bare θ-TaN(0001), ending in Ta, O atom (bonded to 3 Ta of the surface) of reacted HCOOH (split into CH2O (on Ta) and O (on Ta)), areal coverage of 1.12 per square nanometer by PBEsol ΔSCF on r2SCAN+rVV10 geometries (remark: not checked against measurements; the surface is metastable, as it has a lower form; other products may be lower) => O 1s binding energy shift relative to O bonded to C in gas-phase HCOOH (work function of the adsorbate-free surface added) -3.09 eV
amorphous ternary oxide containing indium and zinc in a mole ratio of 1 to 3, O atom (neighbours Zn at 1.94 Å (which has 4 O), Zn at 1.99 Å (4 O), Zn at 2.06 Å (4 O), Zn at 2.07 Å (4 O); 3.94 Å from the defect) at an O vacancy (charge 0; the missing O was bonded to 4 Zn; nearest metals Zn at 1.2 Å, Zn at 1.5 Å, Zn at 2.6 Å, Zn at 3.0 Å and Zn at 3.0 Å) by LAK ΔSCF on r2SCAN geometries (remark: not checked against measurements; a learned potential made the glass; it may ionize in a larger cell; includes a lasting rearrangement of the glass) => XPS chemical shift ΔEb of the O 1s level relative to its mean in the defect-free film 0.14 eV
amorphous In-Ga-Zn oxide (In:Ga:Zn = 4:1:1), O atom (neighbours Zn at 1.95 Å (which has 4 O), Zn at 1.99 Å (4 O), In at 2.07 Å (5 O), In at 2.20 Å (6 O)), defect-free, quenched sample 6 by r2SCAN ΔSCF (remark: not checked against measurements; a learned potential made the glass) => XPS chemical shift ΔEb of the O 1s level relative to its mean in the defect-free film 0.27 eV
amorphous In-Ga-Zn oxide (In:Ga:Zn = 1:4:1), O atom (of a hydroxyl; neighbours Ga at 2.06 Å (which has 5 O), In at 2.12 Å (5 O); H at 0.993 Å; 0.99 Å from the defect) at interstitial H (charge -1; as a hydroxyl; nearest metals Ga at 2.4 Å, In at 2.4 Å, Ga at 2.5 Å, Zn at 2.6 Å and Ga at 2.7 Å) by HSE06 ΔSCF on r2SCAN geometries (remark: a learned potential made the glass; metals trap two of the electrons, and in HSE06 such forms are almost never as stable as charge +1; without the cell's charged background, about 0.2 eV higher per unit of positive charge) => XPS chemical shift ΔEb of the O 1s level relative to its mean in the defect-free film 0.50 eV
chlorine-passivated Si0.5Ge0.5(100)-2×1 surface (one Cl on each dimer atom), O atom (bonded to Si and Ge of the surface) of reacted RuO4 (split into O2Ru (on Ge and Si), O (on Ge and Si) and O (on Si)), areal coverage of 0.82 per square nanometer by r2SCAN ΔSCF on r2SCAN+rVV10 geometries (remark: not checked against measurements; one random arrangement of the alloy; other products may be lower) => O 1s core-level shift (CLS) from the line of O bound to Ru in gas-phase RuO4 -2.74 eV, initial-state contribution to the O 1s core-level shift relative to O bonded to Ru in gas-phase RuO4 -1.25 eV, final-state contribution to the O 1s core-level shift relative to O bonded to Ru in gas-phase RuO4 -1.49 eV
amorphous InGaZnO_x (In/Ga/Zn molar ratio 1/1/4), O atom (neighbours Zn at 1.97 Å (which has 3 O), Zn at 1.99 Å (4 O), In at 2.12 Å (6 O), Zn at 2.15 Å (4 O); H at 2.24 Å; 2.04 Å from the defect) at an O vacancy with one H 4.2 Å away (charge -1; as H on metal; the missing O was bonded to 4 Zn; the metals nearest to the vacant site are Zn at 1.5 Å, Zn at 1.7 Å, In at 2.1 Å, Zn at 2.7 Å and Zn at 3.3 Å) by HSE06 ΔSCF on r2SCAN geometries (remark: not checked against measurements; a learned potential made the glass; it may ionize in a larger cell; metals trap two of the electrons, and in HSE06 such forms are almost never as stable as charge +1; without the cell's charged background, about 0.2 eV higher per unit of positive charge) => XPS chemical shift ΔEb of the O 1s level relative to its mean in the defect-free film -0.88 eV
amorphous ternary oxide containing indium and zinc in a mole ratio of 1 to 5, O atom (neighbours Zn at 1.90 Å (which has 3 O), Zn at 2.02 Å (4 O), Zn at 2.09 Å (4 O), In at 2.24 Å (5 O); 2.25 Å from the defect) at an O vacancy holding one H (charge +1; as H on metal; the missing O was bonded to 4 Zn; nearest metals Zn at 1.9 Å, Zn at 2.0 Å, Zn at 2.1 Å, Zn at 2.1 Å and Zn at 3.5 Å) by HSE06 ΔSCF on r2SCAN geometries (remark: not checked against measurements; a learned potential made the glass; without the cell's charged background, about 0.2 eV higher per unit of positive charge) => XPS chemical shift ΔEb of the O 1s level relative to its mean in the defect-free film 0.26 eV
amorphous InGaZnO_x (In/Ga/Zn molar ratio 3/1/1), O atom (neighbours Zn at 1.91 Å (which has 4 O), Zn at 2.04 Å (5 O), In at 2.11 Å (5 O), In at 2.24 Å (6 O)), defect-free, melt-quenched sample 8 by HSE06 ΔSCF on r2SCAN geometries (remark: not checked against measurements; a learned potential made the glass) => XPS chemical shift ΔEb of the O 1s level relative to its mean in the defect-free film -0.35 eV
O-covered W(110) (0.50 ML, threefold sites, 2×1), O atom (bonded to 3 W of the surface; one of 2 alike) of reacted RuO4 (split into O2Ru (on W) and 2 × O (on W)), areal coverage of 0.88 per square nanometer by RPBE ΔSCF on r2SCAN+rVV10 geometries (remark: not checked against measurements; other products may be lower) => O 1s binding energy shift relative to O bonded to Ru in gas-phase RuO4 (work function of the adsorbate-free surface added) -4.00 eV
amorphous In-Ga-Zn oxide (In:Ga:Zn = 10:1:1), O atom (neighbours In at 2.11 Å (which has 5 O), In at 2.20 Å (5 O), In at 2.21 Å (5 O), In at 2.30 Å (4 O); 2.7 Å from the defect) at an O vacancy (charge 0; the missing O was bonded to 4 In; nearest metals In at 1.5 Å, In at 1.9 Å, In at 2.4 Å, In at 2.6 Å and In at 3.7 Å) by r2SCAN ΔSCF (remark: not checked against measurements; a learned potential made the glass; includes a lasting rearrangement of the glass) => XPS chemical shift ΔEb of the O 1s level relative to its mean in the defect-free film 0.04 eV
amorphous ternary oxide containing indium and gallium in a mole ratio of 1 to 2, O atom (of a hydroxyl; neighbours Ga at 1.96 Å (which has 4 O), Ga at 2.23 Å (5 O), In at 2.38 Å (6 O); H at 0.970 Å; 0.97 Å from the defect) at an O vacancy holding two H (charge +2; as one H on metal and a hydroxyl; the missing O was bonded to 3 Ga; nearest metals Ga at 1.8 Å, Ga at 2.3 Å, Ga at 2.7 Å, Ga at 3.0 Å and Ga at 3.0 Å) by HSE06 ΔSCF on r2SCAN geometries (remark: a learned potential made the glass; without the cell's charged background, about 0.2 eV higher per unit of positive charge) => XPS chemical shift ΔEb of the O 1s level relative to its mean in the defect-free film 1.41 eV
clean β-Ga2O3(010) surface, O atom (in OH; bonded to H, and to 2 Ga of the surface) of the adsorbed product of the step H2O → OH* + H* (H2O dissociates at a bond to H), areal coverage of 0.73 per square nanometer by HSE06 ΔSCF on r2SCAN+rVV10 geometries (remark: not checked against measurements; the surface is metastable, as it has a lower form; the product may have lower forms) => ΔEB(O 1s) relative to O bound to 2 H in H2O(g) -1.61 eV
amorphous HfO2 on amorphous InGaZn4O7, O atom (bonded to 1 O at 1.44 Å and 2 Hf at 2.23 to 2.25 Å; 2.8 Å from the defect's centre; 1.2 Å into the amorphous HfO2 from the interface) at In on Hf's site (charge +1; 0.6 Å into the amorphous HfO2 from the interface) in a stack by HSE06 ΔSCF (remark: atoms' shifts narrowly missed their lab check; one small model of the interface; includes a wider rearrangement of the stack) => O 1s binding energy shift with respect to the same atom without the defect 2.05 eV
non-crystalline InGaZnO4 formed by cooling at 3 kelvin per picosecond, O atom (neighbours Ga at 1.82 Å (which has 4 O), Ga at 2.07 Å (4 O), In at 2.12 Å (6 O); 3.53 Å from the defect) at an O vacancy holding one H (charge -1; as H on metal; the missing O was bonded to 1 In, 1 Ga and 2 Zn; nearest metals Zn at 1.3 Å, Ga at 1.9 Å, Zn at 1.9 Å, In at 2.6 Å and Ga at 3.2 Å) by r2SCAN ΔSCF (remark: not checked against measurements; a learned potential made the glass; it may ionize in a larger cell; metals trap two of the electrons, and in HSE06 such forms are almost never as stable as charge +1; without the cell's charged background, about 0.2 eV higher per unit of positive charge) => XPS chemical shift ΔEb of the O 1s level relative to its mean in the defect-free film -0.46 eV
amorphous Ga-Zn oxide (Ga:Zn = 1:2), O atom (neighbours Ga at 1.82 Å (which has 4 O), Zn at 1.93 Å (4 O), Zn at 2.10 Å (5 O); 2.74 Å from the defect) at interstitial H (charge -1; as H on metal; nearest metals Zn at 1.6 Å, Zn at 1.7 Å, Zn at 2.9 Å, Zn at 3.1 Å and Ga at 3.2 Å) by LAK ΔSCF on r2SCAN geometries (remark: not checked against measurements; a learned potential made the glass; usually not the lowest form at this charge; without the cell's charged background, about 0.2 eV higher per unit of positive charge) => XPS chemical shift ΔEb of the O 1s level relative to its mean in the defect-free film -0.86 eV
amorphous SiO2/amorphous InGaZnO4 heterostructure, O atom (bonded to 1 H at 1.01 Å, 1 Zn at 2.09 Å and 2 In at 2.14 to 2.21 Å; bonded to the added H; 2.3 Å into the amorphous InGaZnO4 from the interface) at a Ga vacancy with added 2 H (charge -1; 2.4 Å into the amorphous InGaZnO4 from the interface) in a stack by HSE06 ΔSCF (remark: atoms' shifts narrowly missed their lab check; one small model of the interface; includes a wider rearrangement of the stack; atoms move off their sites) => O 1s XPS peak shift toward higher binding energy from the average position inside the amorphous InGaZnO4 before the defect is introduced 0.92 eV
amorphous InGaZnO_x (In/Ga/Zn molar ratio 1/3/6), O atom (neighbours Ga at 1.85 Å (which has 4 O), Zn at 2.01 Å (3 O), Zn at 2.07 Å (5 O), Ga at 2.13 Å (5 O); 2.76 Å from the defect) at an O vacancy (charge 0; the missing O was bonded to 1 Ga and 3 Zn; nearest metals Zn at 1.7 Å, Zn at 1.7 Å, Zn at 1.9 Å, Ga at 2.1 Å and Ga at 3.3 Å) by LAK ΔSCF on r2SCAN geometries (remark: not checked against measurements; a learned potential made the glass) => XPS chemical shift ΔEb of the O 1s level relative to its mean in the defect-free film 0.03 eV
amorphous ternary oxide containing indium and zinc in a mole ratio of 2 to 1, O atom (neighbours In at 2.11 Å (which has 5 O), In at 2.15 Å (6 O), In at 2.26 Å (6 O); 2.81 Å from the defect) at an O vacancy with one H 2.5 Å away (charge -1; as H on metal; the missing O was bonded to 4 In; the metals nearest to the vacant site are In at 1.6 Å, In at 1.9 Å, In at 2.4 Å, In at 2.6 Å and Zn at 3.6 Å) by r2SCAN ΔSCF (remark: not checked against measurements; a learned potential made the glass; it may ionize in a larger cell; metals trap two of the electrons, and in HSE06 such forms are almost never as stable as charge +1; without the cell's charged background, about 0.2 eV higher per unit of positive charge) => XPS chemical shift ΔEb of the O 1s level relative to its mean in the defect-free film -0.75 eV
amorphous InGaZnO_x (In/Ga/Zn molar ratio 3/2/1), O atom (neighbours Ga at 1.91 Å (which has 5 O), In at 2.12 Å (6 O), In at 2.22 Å (6 O), In at 2.45 Å (6 O)), defect-free, melt-quenched sample 7 by HSE06 ΔSCF on r2SCAN geometries (remark: not checked against measurements; a learned potential made the glass) => XPS chemical shift ΔEb of the O 1s level relative to its mean in the defect-free film -0.17 eV
amorphous Al2O3 on amorphous In3GaZn2O8, O atom (bonded to 1 N at 1.42 Å and 2 In at 2.17 to 2.23 Å; bonded to the added N; 6.9 Å into the amorphous In3GaZn2O8 from the other interface) at an O vacancy with added N (charge +4; spin moment 1 μB; 6.9 Å into the amorphous In3GaZn2O8 from the interface) in a stack by HSE06 ΔSCF (remark: atoms' shifts narrowly missed their lab check; one small model of the interface; the mean of any spin-split line; includes a wider rearrangement of the stack; an unsure alignment; atoms move off their sites) => O 1s binding energy shift with respect to the same atom without the defect 3.57 eV
orthorhombic HfO2(100) on amorphous Al2O3, O atom (bonded to 2 Al at 1.67 to 1.68 Å with an angle of 159°; 2.4 Å into the amorphous Al2O3 from the interface) in a stack by r2SCAN ΔSCF on HSE06 geometries (remark: atoms' shifts narrowly missed their lab check; one small model of the interface) => O 1s core-level shift with respect to the mean binding energy in the a-Al2O3 interior -1.16 eV
amorphous InGaZnO_x (In/Ga/Zn molar ratio 2/1/3), O atom (neighbours In at 2.05 Å (which has 6 O), In at 2.07 Å (6 O), In at 2.29 Å (5 O), In at 2.50 Å (4 O); 3.19 Å from the defect) at an O vacancy holding one H (charge -1; as H on metal; the missing O was bonded to 2 In and 2 Zn; nearest metals In at 1.4 Å, In at 2.3 Å, Zn at 2.4 Å, Zn at 3.1 Å and Zn at 3.1 Å) by HSE06 ΔSCF on r2SCAN geometries (remark: not checked against measurements; a learned potential made the glass; it may ionize in a larger cell; metals trap two of the electrons, and in HSE06 such forms are almost never as stable as charge +1; without the cell's charged background, about 0.2 eV higher per unit of positive charge) => XPS chemical shift ΔEb of the O 1s level relative to its mean in the defect-free film -0.74 eV
amorphous HfO2/amorphous InGa3Zn2O8 heterostructure, O atom (bonded to 1 H at 0.97 Å, 1 Ga at 1.95 Å, 1 Hf at 2.25 Å and 1 In at 2.29 Å; bonded to the added H; 2.0 Å into the amorphous InGa3Zn2O8 from the interface) at a Ga vacancy with added 3 H (charge 0; 2.5 Å into the amorphous InGa3Zn2O8 from the interface) in a stack by PBEsol ΔSCF on HSE06 geometries (remark: atoms' shifts narrowly missed their lab check; one small model of the interface) => O 1s binding energy shift with respect to the same atom without the defect 1.02 eV, initial-state part of the defect-induced O 1s BE shift (same atom, with vs. without the defect) 0.39 eV, final-state component of the O 1s CLS vs. the same atom in the defect-free cell 0.63 eV
amorphous InGaZnO_x (In/Ga/Zn molar ratio 2/1/2), O atom (neighbours Zn at 1.95 Å (which has 4 O), Ga at 2.15 Å (5 O), In at 2.18 Å (6 O), In at 2.24 Å (6 O); 3.5 Å from the defect) at an O vacancy (charge 0; the missing O was bonded to 2 Ga and 1 Zn; nearest metals Ga at 1.3 Å, Zn at 1.9 Å, Ga at 2.7 Å, Zn at 2.8 Å and In at 3.4 Å) by LAK ΔSCF on r2SCAN geometries (remark: not checked against measurements; a learned potential made the glass; includes a lasting rearrangement of the glass) => XPS chemical shift ΔEb of the O 1s level relative to its mean in the defect-free film -0.02 eV
SiO2 on (1-100)-oriented SiC (4H polytype), O atom (bonded to 1 C at 1.13 Å; bonded to the added C; 2.2 Å into the amorphous SiO2 from the interface) at interstitial C (charge +1; spin moment 1 μB; 1.1 Å into the amorphous SiO2 from the interface) in a stack by HSE06 ΔSCF (remark: atoms' shifts narrowly missed their lab check; one small model of the interface; the mean of any spin-split line; includes a wider rearrangement of the stack; atoms move off their sites) => O 1s binding energy shift with respect to the same atom without the defect 3.20 eV
Si(001)/SiO2/HfO2 stack, O atom (bonded to 2 Si at 1.62 to 1.63 Å with an angle of 139°; 2.9 Å from the defect's centre; 0.7 Å into the amorphous SiO2 from the Si/SiO2 interface at the channel's upper face) at a Si dangling bond (backed by two Si and one O) with added SH (charge 0; at the Si/SiO2 interface at the channel's upper face) in a stack by PBEsol ΔSCF on HSE06 geometries (remark: atoms' shifts narrowly missed their lab check; one small model of the interface) => EB(O 1s) − mean EB(O 1s, interior of defect-free a-SiO2 on the upper channel face) -0.55 eV, initial-state (ground-state) contribution to the O 1s CLS vs. the mean line in defect-free amorphous SiO2 on the upper face of the channel -0.02 eV, screening part of the O 1s core-level binding-energy shift vs. the average line in defect-free a-SiO2 on the channel's upper face -0.53 eV
amorphous HfO2/amorphous In2O3 heterostructure, O atom (bonded to 1 H at 1.03 Å and 3 In at 2.15 to 2.22 Å; bonded to the added H; 5.0 Å into the amorphous In2O3 from the interface) at N on O's site with added H (charge +6; 4.6 Å into the amorphous In2O3 from the interface) in a stack by HSE06 ΔSCF (remark: atoms' shifts narrowly missed their lab check; one small model of the interface; includes a wider rearrangement of the stack; an unsure alignment; atoms move off their sites) => O 1s XPS peak shift toward higher binding energy from the average position inside the amorphous In2O3 before the defect is introduced 1.16 eV
amorphous InGaZnO_x (In/Ga/Zn molar ratio 2/3/1), O atom (of those within 4 Å) whose 1s level changes most at an O vacancy (charge +2) by r2SCAN ΔSCF (remark: not checked against measurements; a learned potential made the glass; without the cell's charged background, about 0.2 eV higher per unit of positive charge; some sites include a lasting rearrangement of the glass) => avg. ΔBE(O 1s) (36 sites, vs. mean O BE of the defect-free film) 0.40 eV, O 1s core-level shift (CLS) from the mean O 1s BE of the defect-free film, minimum across 36 sites -0.71 eV, ΔBE(O 1s) relative to the O mean in the defect-free film (max of 36 sites) 1.34 eV, O 1s core-level binding energy shift relative to the O average in the defect-free film, averaged over the 8 sites bonded to 2 In and 1 Ga 0.02 eV, avg. ΔBE(O 1s) (5 sites bonded to 2 In + 1 Ga + 1 Zn, vs. mean O BE of the defect-free film) 0.40 eV, O 1s core-level binding energy shift relative to the O average in the defect-free film, averaged over the 7 sites bonded to 1 In and 2 Ga 0.70 eV
amorphous ternary oxide containing indium and gallium in a mole ratio of 2 to 1, O atom (neighbours Ga at 1.99 Å (which has 6 O), In at 2.22 Å (4 O), In at 2.23 Å (6 O), In at 2.36 Å (4 O); 2.64 Å from the defect) at interstitial H (charge -1; as H on metal; nearest metals In at 1.8 Å, In at 2.0 Å, Ga at 2.4 Å, Ga at 3.3 Å and Ga at 3.6 Å) by r2SCAN ΔSCF (remark: not checked against measurements; a learned potential made the glass; usually not the lowest form at this charge; without the cell's charged background, about 0.2 eV higher per unit of positive charge) => XPS chemical shift ΔEb of the O 1s level relative to its mean in the defect-free film -0.75 eV
cubic InP (space group F-43m, no. 216), O atom occupying a P lattice site neighboring a Mg atom occupying an In lattice site (O_P–Mg_In), charge 0, atom: O with 1 Mg at 2.09 Å and 3 In at 2.33 Å, part of the defect by PBEsol ΔSCF on r2SCAN geometries (remark: such values missed their lab check; one k-point can split like atoms by about 0.3 eV) => O 1s binding energy minus that of oxygen substituting for phosphorus in charge state +1 -0.18 eV
amorphous HfO2 on amorphous SiO2, O atom (bonded to 3 Hf at 1.99 to 2.24 Å; 3.6 Å from the defect's centre; 3.1 Å into the amorphous HfO2 from the interface) at interstitial O (charge +2; 5.4 Å into the amorphous HfO2 from the interface) in a stack by PBEsol ΔSCF on HSE06 geometries (remark: atoms' shifts narrowly missed their lab check; one small model of the interface; includes a wider rearrangement of the stack) => O 1s XPS peak shift toward higher binding energy from the average position inside the amorphous HfO2 before the defect is introduced -0.33 eV, initial-state contribution to the O 1s core-level shift relative to the mean line position inside defect-free amorphous HfO2 -0.19 eV, screening contribution to the O 1s binding-energy shift with respect to the average inside the a-HfO2 without the defect -0.14 eV
amorphous ternary oxide containing gallium and zinc in a mole ratio of 1 to 1, O atom (neighbours Ga at 1.99 Å (which has 5 O), Zn at 2.00 Å (6 O), Zn at 2.04 Å (4 O), Ga at 2.05 Å (5 O)), defect-free, melt-quenched sample 4 by r2SCAN ΔSCF (remark: not checked against measurements; a learned potential made the glass) => XPS chemical shift ΔEb of the O 1s level relative to its mean in the defect-free film -1.04 eV